At the transition-state theory on r²SCAN+rVV10 level, the reaction SiH3Cl(g) → SiH2Cl* + H* (dissociative adsorption) at facing atoms of two dimer rows (bare Si and bare Si) on (001)-oriented silicon with a clean 2×1 surface (cell area 2.36 nm²) (remark: this method missed its lab check on barriers) shows a log10 of the pseudo-first-order rate constant (s⁻¹) for reaction of a free site with the gas at 1 Torr and 400 °C of 4.2, a log10 of the pseudo-first-order rate constant (s⁻¹) for reaction of a free site with the gas at 1 Torr and 600 °C of 3.6, a log10 of the pseudo-first-order rate constant (s⁻¹) for reaction of a free site with the gas at 1 Torr and 800 °C of 3.3, a log10 of the pseudo-first-order rate constant (s⁻¹) for reaction of a free site with the gas at 1 Torr and 1000 °C of 3.1, a log10 k for the surface reaction of the adsorbed reactant (k in s⁻¹, 400 °C) of 11.8 and a log10 k for the surface reaction of the adsorbed reactant (k in s⁻¹, 600 °C) of 11.9.